SrHfNi4Si4 in C2/m, +1.5% biaxial strain in the (010) plane
functional: PBEsol
average DOS within approximately ±0.2 eV of the Fermi level: 0.656 states/eV per atom
E(ε) − E(0): 4.983 meV per atom
mean in-plane stress σ_∥ (positive = tensile): 3.619 GPa

magnesium silver antimonide (Mg₁₄AgSb) in P6̄m2, #187, -1% uniaxial strain along [0001]
functional: TPSS
average DOS within approximately ±0.4 eV of the Fermi level: 0.385 states/eV per atom

sodium titanium vanadium oxide (NaTiV₂O₆) in Cm, #8
functional: r2SCAN
remark: doubtful: it includes the strain energy of another functional's geometry
E_form: -2.75 eV atom⁻¹

PtSSe, isolated sheet, -0.8% biaxial strain in its plane
functional: PBEsol
E(ε) − E(0): 1.793 meV per atom
mean in-plane 2D stress (positive = tensile): -0.824 N/m